Computed values

- FeO (space group Immm): r2SCAN+U formation enthalpy -1.4 eV/atom; vs experiment: FeO (Fm-3m): formation enthalpy -64.3 kcal/mol (291 K)